Calculated properties

We ran LAK ΔSCF on r2SCAN geometries on a Zn atom (with a share of the trapped electrons; neighbours O at 1.99, 2.05 and 2.10 Å; nearest metal Zn at 2.61 Å; 1.9 Å from the defect) at an O vacancy holding one H (charge -1; as H on metal; the missing O was bonded to 4 Zn; nearest metals Zn at 1.9 Å, Zn at 2.0 Å, Zn at 2.1 Å, Zn at 2.2 Å and Zn at 3.4 Å) in amorphous Ga-Zn-O with Ga:Zn = 1:5 (remark: not checked against measurements; a learned potential made the glass; it may ionize in a larger cell; metals trap two of the electrons, and in HSE06 such forms are almost never as stable as charge +1; without the cell's charged background, about 0.2 eV higher per unit of positive charge) and found that its core-electron binding energy shift ΔCEBE of Zn 2p from the Zn mean in the defect-free film is -0.42 eV.